DFT results

According to r2SCAN+U, CaLa2MnO6 (R-3) has a mean atomic volume of 13 Å³ per atom.
According to r2SCAN, BaRhAsO6 (P312) has a mean atomic volume of 14 Å³ per atom.
According to r2SCAN+rVV10, Ca4SbNTe (Cmcm) has a mean atomic volume of 26 Å³ per atom.
At the r2SCAN level, TaW2Mo8 (C2/m) shows a mean atomic volume of 16 Å³ per atom.
At the r2SCAN level, D03-type vanadium-gallium shows a mean atomic volume of 14 Å³ per atom.
According to r2SCAN, PdSi3P2 (P1) has a mean atomic volume of 17 Å³ per atom.
According to r2SCAN, Sc2AgZn16 (R3m) has a mean atomic volume of 15 Å³ per atom.
At the r2SCAN+U level, Rb2MnCl2F2 (I4/mmm) shows a mean atomic volume of 22 Å³ per atom.